Simulation summary

1. SiO2 (amorphous, 4.1 surface OH per nm²), adsorbed product of the step O-H* + AlMe2(OiPr) → O-AlMe(OiPr)* + CH4, adsorbed at an areal density of 0.69/nm²: r2SCAN on r2SCAN+rVV10 geometries (remark: one small patch, and a learned potential made the glass; the surface is metastable, as it has a lower form; the product may have lower forms) change in the vacuum energy level from the adsorbate-free to the adsorbate-covered surface -0.10 eV
2. clean Ge(100)-p(2×2) with buckled dimers, intact adsorbed O3, adsorbed at an areal density of 0.78/nm²: r2SCAN on r2SCAN+rVV10 geometries (remark: at best metastable, as a reacted form is lower) change in the vacuum energy level from the adsorbate-free to the adsorbate-covered surface 0.60 eV
3. aminated m-HfO2(001) surface with bridging NH2 and bridging OH coverages of 3.8 and 3.8 nm⁻², respectively, reacted Hf(NMe2)4 (turned into C8H25HfN4 (with H from the slab, on N and O)), adsorbed at an areal density of 0.95/nm²: r2SCAN on r2SCAN+rVV10 geometries (remark: the surface is metastable, as it has a lower form; other products may be lower) change in the vacuum energy level from the adsorbate-free to the adsorbate-covered surface -0.05 eV
4. bare m-ZrO2(-111) surface, reacted SiMe3F (split into C3H9Si (on O) and F (on Zr)), adsorbed at an areal density of 0.75/nm²: r2SCAN on r2SCAN+rVV10 geometries (remark: other products may be lower) change in the vacuum energy level from the adsorbate-free to the adsorbate-covered surface -0.36 eV
5. clean MgO(100) surface, intact adsorbed SiHCl3, adsorbed at an areal density of 0.71/nm²: r2SCAN on r2SCAN+rVV10 geometries (remark: a bond of the surface opens) change in the vacuum energy level from the adsorbate-free to the adsorbate-covered surface 0.94 eV
6. adsorbate-free wurtzite-type ZnO(10-10), reacted MoO2Cl2 (split into ClMoO2 (on O and Zn) and Cl (on Zn)), adsorbed at an areal density of 0.75/nm²: r2SCAN on r2SCAN+rVV10 geometries (remark: other products may be lower) change in the vacuum energy level from the adsorbate-free to the adsorbate-covered surface 0.73 eV
7. clean anatase TiO2(101) surface, intact adsorbed EtSH, adsorbed at an areal density of 0.86/nm²: r2SCAN on r2SCAN+rVV10 geometries change in the vacuum energy level from the adsorbate-free to the adsorbate-covered surface -0.60 eV
8. clean GaN(10-10) surface, intact adsorbed AlEt3, adsorbed at an areal density of 1.01/nm²: r2SCAN on r2SCAN+rVV10 geometries (remark: at best metastable, as a reacted form is lower) change in the vacuum energy level from the adsorbate-free to the adsorbate-covered surface -0.62 eV
9. bare Si(111), with adatoms and rest atoms (2×2), reacted MoO2Cl2 (split into ClMoO2 (on Si) and Cl (on Si)), adsorbed at an areal density of 0.65/nm²: r2SCAN on r2SCAN+rVV10 geometries (remark: the real surface's full reconstruction is left out; other products may be lower) change in the vacuum energy level from the adsorbate-free to the adsorbate-covered surface 0.22 eV